| Compound | System | Method | Remark | Result |
|---|---|---|---|---|
| interfacial Sn at coincident Cu(111)/Ru(0001) | A = 0.72 nm² per solute, coincidence lattice of 13:12 surface meshes, azimuthal rotation 16.1°, Ru strained by -2.7% and -2.7% | DFT-PBEsol | the same calculation in r2SCAN missed its lab check; an idealized interface, with no sites tried inside the Ru; the conductor would break within itself first | Rice-Wang change in the work of separation per solute atom (negative if embrittling) (solute on the Ru fracture surface) -1.02 eV |
| fcc Ir Σ3(111)[11̄0] symmetrical tilt grain boundary with S solute | one segregated atom for every 0.77 nm² of boundary | DFT-PBEsol | only its sign in r2SCAN was checked against measurements | Rice-Wang change in the work of separation per solute atom (negative if embrittling) (solute at its most stable site on either fracture surface) -4.60 eV |
| interstitial F at the Σ5 (310)[001] symmetric tilt grain boundary in fluorite NiSi2 | one solute atom per 0.92 nm² | RPBE | not checked against measurements; the fracture surfaces are metastable; the cut leaves faces that lie above the crystal's plain ones | Rice-Wang change in the work of separation per solute atom (negative if embrittling) (solute left where the cleavage finds it) -0.90 eV |
| Co at the coincidence interface of Ru(0001) with β-Si3N4(0001) | one solute atom per 1.58 nm², matched at 25:3 surface cells, rotated by 30°, Si3N4 strained by 2.6% and 2.6% | DFT-r2SCAN | this method missed its lab check; an idealized interface, with no sites tried inside the Si3N4; includes a transfer of charge that parted faces wouldn't have | Rice-Wang change in the work of separation per solute atom (negative if embrittling) (solute on the Si3N4 fracture surface) 0.51 eV; change in the work of separation per area (solute on the Si3N4 fracture surface) 0.05 J/m² |
| interstitial H at the coincidence interface of Si-terminated CoSi2(111) with two sheets of graphene | interfacial area of 1.10 nm² per solute, 3:7 surface-cell matching, rotated 10.9°, strains of 0.1% and 0.1% applied to the graphene | r²SCAN+rVV10 | the same calculation in r2SCAN missed its lab check; an idealized interface, with no sites tried inside the graphene | Rice-Wang change in the work of separation per solute atom (negative if embrittling) (solute on the graphene fracture surface) 2.01 eV; change in the work of separation per area (solute on the graphene fracture surface) 0.29 J/m² |
| interfacial Cl in the coincidence cell of Cu(111) on Ta-terminated trigonal Ta₂N(0001) | one solute atom per 0.72 nm², with Ta₂N strained -1.2% and -1.2% to fit a 13:9 surface-cell match at 13.9° rotation | DFT-PBEsol | the same calculation in r2SCAN missed its lab check; an idealized interface, with no sites tried inside the Ta2N; the conductor would break within itself first | Rice-Wang change in the work of separation per solute atom (negative if embrittling) (solute on the Cu fracture surface) -3.21 eV |
| B at the Σ13 (431)[1̄11] symmetric tilt grain boundary in bcc Mo | one segregated atom for every 1.01 nm² of boundary | DFT-PBEsol | only its sign in r2SCAN was checked against measurements | Rice-Wang change in the work of separation per solute atom (negative if embrittling) (solute left where the cleavage finds it) 0.64 eV |
| interstitial O at the coincidence interface of Al3Sc(111) with Si-terminated 3C-SiC(111) | one solute atom per 1.16 nm², with SiC strained 4.1% and 4.1% to fit a 4:13 surface-cell match at 13.9° rotation | DFT-PBEsol | the same calculation in r2SCAN missed its lab check; an idealized interface, with no sites tried inside the SiC; the conductor would break within itself first; includes a transfer of charge that parted faces wouldn't have | Rice-Wang change in the work of separation per solute atom (negative if embrittling) (solute on the SiC fracture surface) 0.47 eV |
| atom of carbon in place of silicon at the coincidence boundary between (0001)-oriented titanium and the Si-terminated (111) face of CoSi₂ | A = 0.86 nm² per solute, coincidence lattice of 7:12 surface meshes, azimuthal rotation 10.9°, Ti strained by -2.2% and -2.2% | RPBE | the same calculation in r2SCAN missed its lab check; an idealized interface, with no sites tried inside the Ti; the partner has distorted; the fracture surfaces are metastable; the interface was relaxed in a higher electronic state; a lower, rearranged form isn't counted; the conductor would break within itself first | Rice-Wang change in the work of separation per solute atom (negative if embrittling) (solute on the CoSi2 fracture surface) 1.52 eV |
| Cl occupying Si sites at the coincidence-lattice interface of B20-structured CoSi(001) against N-terminated TiN(111) | one solute atom per 1.15 nm², with TiN strained 1.5% and -2.4% to fit a 6:15 surface-cell match at 0° rotation | RPBE | the same calculation in r2SCAN missed its lab check; an idealized interface, with no sites tried inside the TiN; the host has moments that may be an artifact; the interface was relaxed in a higher electronic state | Rice-Wang change in the work of separation per solute atom (negative if embrittling) (solute on the TiN fracture surface) -2.32 eV |
| P substituting for Co at the Σ9 (221)[1-10] symmetric tilt grain boundary in fluorite CoSi2 | one segregated atom for every 1.27 nm² of boundary | DFT-r2SCAN | not checked against measurements | Rice-Wang change in the work of separation per solute atom (negative if embrittling) (solute at its most stable site on either fracture surface) -1.78 eV; change in the work of separation per area (solute at its most stable site on either fracture surface) -0.22 J/m²; free-surface segregation energy from a substitutional site in bulk CoSi2 (negative if bound) (solute at its most stable site on either fracture surface) -1.72 eV |
| Mn at the coincidence interface of Cu(111) with two sheets of graphene | one solute atom per 0.66 nm², matched at 12:13 surface cells, rotated by 16.1°, graphene strained by -1.5% and -1.5% | RPBE+D4 | the same calculation in r2SCAN missed its lab check; an idealized interface, with no sites tried inside the graphene | Rice-Wang change in the work of separation per solute atom (negative if embrittling) (solute on the graphene fracture surface) 3.11 eV |
| Mg_Ni at the Σ5 (310)[001] STGB of CsCl-type NiAl | one segregated atom for every 0.78 nm² of boundary | DFT-r2SCAN | not checked against measurements; the host has moments that may be an artifact | Rice-Wang change in the work of separation per solute atom (negative if embrittling) (solute left where the cleavage finds it) -1.55 eV; change in the work of separation per area (solute left where the cleavage finds it) -0.32 J/m²; free-surface segregation energy from a substitutional site in bulk NiAl (negative if bound) (solute left where the cleavage finds it) -2.68 eV |
| Sn at the coincidence interface of Cu(111) with O-terminated α-quartz SiO2(0001) | one solute atom per 0.66 nm², matched at 4:1 surface cells, rotated by 0°, SiO2 strained by 2.8% and 2.8% | RPBE | the same calculation in r2SCAN missed its lab check; an idealized interface, with no sites tried inside the SiO2; the conductor would break within itself first; the bare oxygen-rich face may have a lower form | Rice-Wang change in the work of separation per solute atom (negative if embrittling) (solute on the Cu fracture surface) -0.88 eV |
| Cu substituting for Ru at the coincidence interface of RuAl(110) with Ti-terminated TiN(111) | one solute atom per 1.64 nm², matched at 13:21 surface cells, rotated by 11.3°, TiN strained by 1.7% and -1.2% | DFT-PBEsol | the same calculation in r2SCAN missed its lab check; an idealized interface, with no sites tried inside the TiN; the conductor would break within itself first | Rice-Wang change in the work of separation per solute atom (negative if embrittling) (solute on the RuAl fracture surface) -0.62 eV |
| O at an interstitial site of the Σ5 (310)[001] symmetrical tilt boundary in CsCl-structured RuAl | one segregated atom for every 0.84 nm² of boundary | RPBE | not checked against measurements | Rice-Wang change in the work of separation per solute atom (negative if embrittling) (solute left where the cleavage finds it) -0.66 eV |
| Mn at the [1̄11] Σ13 (431) symmetric tilt grain boundary in fcc Cu | one segregated atom for every 0.98 nm² of boundary | RPBE | only its sign in r2SCAN was checked against measurements | Rice-Wang change in the work of separation per solute atom (negative if embrittling) (solute left where the cleavage finds it) 0.29 eV |
| S substituting for Ir at the Σ3 (111)[11̄0] symmetric tilt grain boundary in IrAl with the CsCl structure | one segregated atom for every 0.62 nm² of boundary | DFT-r2SCAN | not checked against measurements; the fracture surfaces are metastable | Rice-Wang change in the work of separation per solute atom (negative if embrittling) (solute at its most stable site on either fracture surface) -3.77 eV; change in the work of separation per area (solute at its most stable site on either fracture surface) -0.97 J/m²; free-surface segregation energy from a substitutional site in bulk IrAl (negative if bound) (solute at its most stable site on either fracture surface) -6.34 eV |
| interstitial O at the coincidence interface of NiAl(110) with two sheets of graphene | interfacial area of 1.04 nm² per solute, 9:20 surface-cell matching, rotated 30°, strains of 0.8% and -1.2% applied to the graphene | r²SCAN+rVV10 | the same calculation in r2SCAN missed its lab check; an idealized interface, with no sites tried inside the graphene | Rice-Wang change in the work of separation per solute atom (negative if embrittling) (solute on the NiAl fracture surface) -0.03 eV; change in the work of separation per area (solute on the NiAl fracture surface) 0.00 J/m² |
| Zr at the (10-11)[1-210] symmetric tilt grain boundary in hcp Ru | one solute atom per 0.66 nm² | RPBE | only its sign in r2SCAN was checked against measurements | Rice-Wang change in the work of separation per solute atom (negative if embrittling) (solute at its most stable site on either fracture surface) -0.81 eV |
| S at the Mo(110)/TiN(111) coincidence interface with Ti-terminated TiN | one solute atom per 0.98 nm², with TiN strained 0.2% and -2.7% to fit a 14:13 surface-cell match at 0.8° rotation | DFT-r2SCAN | this method missed its lab check; an idealized interface, with no sites tried inside the TiN | Rice-Wang change in the work of separation per solute atom (negative if embrittling) (solute on the TiN fracture surface) -3.63 eV; change in the work of separation per area (solute on the TiN fracture surface) -0.59 J/m² |
| H in an interstitial site at the commensurate RhAl(110)/low-quartz SiO₂(0001) interface with O termination on the SiO₂ side | one solute atom per 1.25 nm², with SiO₂ strained 0.9% and -1.1% to fit a 10:6 surface-cell match at 0° rotation | DFT-PBEsol | the same calculation in r2SCAN missed its lab check; an idealized interface, with no sites tried inside the SiO2; the partner has distorted; the conductor would break within itself first; the fracture surfaces are metastable; the bare oxygen-rich face may have a lower form | Rice-Wang change in the work of separation per solute atom (negative if embrittling) (solute on the RhAl fracture surface) -0.11 eV |
| Te-doped Σ9 (221)[11̄0] symmetric tilt grain boundary of fcc Ag | one segregated atom for every 0.76 nm² of boundary | DFT-r2SCAN | only its sign was checked against measurements | Rice-Wang change in the work of separation per solute atom (negative if embrittling) (solute at its most stable site on either fracture surface) -1.36 eV; change in the work of separation per area (solute at its most stable site on either fracture surface) -0.29 J/m² |
| Mn at the Σ3 (111)[1-10] symmetric tilt grain boundary in fcc Rh | one solute atom per 0.75 nm² | RPBE | only its sign in r2SCAN was checked against measurements | Rice-Wang change in the work of separation per solute atom (negative if embrittling) (solute at its most stable site on either fracture surface) -0.01 eV |